RbIn2MoF8 in C2/m by r²SCAN+U -> density-of-states mass of conduction electrons 3.1 m₀, NC (300 K) 1.4e+20 per cm³, splitting between the lowest CB and the next like-spin CB 2.16 eV, energy distance to the bottom of the conduction band of opposite spin 0.03 eV, effective hole mass 2.0 m₀, hole density-of-states effective mass 1.3 m₀